DFT results

Compound; Symmetry; System; Theory; Remark; Result
pristine a-InGaZnO4 after adsorption of 6.9 H/nm²; -; removal of one surface atom as H2O(g), A = 1.16 nm² per surface cell; r2SCAN+rVV10; "not checked against measurements; a rebuilt layer, which a real surface needn't reach; an upper bound; one patch of a glass that a learned potential made"; removal energy (at the easiest site found, with any ligands taken from the surface) 0.96 eV
α-quartz silica; P3221, No. 154; oxygen-site fluorine paired with silicon-site magnesium, charge 0, spin 1/2, about C1 symmetry, nucleus: O with 2 Si at 1.60 to 1.62 Å, 2.56 Å from the atom with the most spin; DD-PBE0 on HSE06 geometries; HSE06, which gave the structure, may spread the hole too far; "isotropic ¹⁷O hyperfine coupling a -8.37 MHz; axial ¹⁷O hyperfine coupling b (A∥ = a + 2b) -5.34 MHz; quadrupole coupling eQVzz/h of ¹⁷O -5.23 MHz; net spin on the atom (in its Voronoi cell) 0.025 electrons"
bare Ru(0001); -; "reaction Ta(NMe2)5 → Ta(NMe2)4* + NMe2* (Ta(NMe2)5 = pentakis(dimethylamido)tantalum) at a full inhibitor layer of bis(dimethylamino)dimethylsilane (bound by SiMe2(NMe2)2 → SiC6H17N2* + ½ H2; 1.9 per nm²), less one molecule per cell,, 1.57 nm² cell, gas at 10 Pa"; transition-state theory on optB88-vdW//r2SCAN+rVV10; "not checked against measurements; an unconfirmed saddle; the inhibitors move aside, over an unknown barrier; with estimated vibrations"; log10 of the rate constant of the reaction from the adsorbed state in s⁻¹ (250 °C) -3.5